According to DFT-r2SCAN, CeO8Th3 (space group Cmmm, no. 65) (species: O2) has a reaction energy for O2 evolution of 8.73 eV per molecule and a first-stage gravimetric O2 release capacity of 1.0 %.

According to DFT-r2SCAN, LiClO4 (space group Cmcm) (species: O2, start: crystal) (remark: the crystal is unstable) has a reaction energy for O2 evolution of -0.14 eV per molecule.

At the DFT-r2SCAN level, double perovskite Ba2MnO6W (space group Fm-3m, no. 225) shows a reaction energy for O2 evolution of 8.45 eV per molecule and a first-stage gravimetric O2 release capacity of 10.5 %.

According to DFT-r2SCAN, NaO6OsRa2 (space group R-3m, no. 166) (remark: the crystal is unstable) has a reaction energy for O2 evolution of 5.11 eV per molecule.

According to DFT-r2SCAN, LiO4RhSi (space group P4122, no. 91) (species: O2) has a reaction energy for O2 evolution of 2.98 eV per molecule and a first-stage gravimetric O2 release capacity of 11.9 %.

At the DFT-r2SCAN level, Ba2BiCaO6 (space group Fm-3m, no. 225) (remark: the crystal is unstable) shows a reaction energy for O2 evolution of -1.63 eV per molecule.

At the r2SCAN+U level, O4Sr2V (space group I4/mmm, no. 139) (species: O2) shows a reaction energy for O2 evolution of 8.70 eV per molecule and a first-stage gravimetric O2 release capacity of 2.8 %.

At the r2SCAN+U level, CrCs2O4Rb (space group P21, no. 4) (remark: the crystal is unstable) shows a reaction energy for O2 evolution of 6.40 eV per molecule.

At the DFT-r2SCAN level, double perovskite Ba2InNbO6 shows a reaction energy for O2 evolution of 7.15 eV per molecule and a first-stage gravimetric O2 release capacity of 4.8 %.

At the DFT-r2SCAN level, K4O8Pb3 (space group R-3m, no. 166) (remark: the crystal is unstable) shows a reaction energy for O2 evolution of -2.42 eV per molecule.

At the DFT-r2SCAN level, CuSO4 (space group P21/m) shows a reaction energy for O2 evolution of 3.34 eV per molecule and a first-stage gravimetric O2 release capacity of 40.1 %.

At the DFT-r2SCAN level, CrCs2O4 (space group P21/m, no. 11) (remark: the crystal is unstable) shows a reaction energy for O2 evolution of 5.67 eV per molecule.

At the DFT-r2SCAN level, O6Ra2SbTl (space group Fm-3m, no. 225) shows a reaction energy for O2 evolution of 2.93 eV per molecule and a first-stage gravimetric O2 release capacity of 1.8 %.

At the DFT-r2SCAN level, Ba3HfRe2O9 (space group P4/mmm) (species: O2) shows a reaction energy for O2 evolution of 5.47 eV per molecule and a first-stage gravimetric O2 release capacity of 1.4 %.

According to DFT-r2SCAN, Cs2Li2O4Pb (space group P-1, no. 2) (remark: the crystal is unstable) has a reaction energy for O2 evolution of 0.23 eV per molecule.

According to DFT-r2SCAN, Ac2AgO5Ra (space group P4/mbm, no. 127) (remark: the crystal is unstable) has a reaction energy for O2 evolution of 0.03 eV per molecule.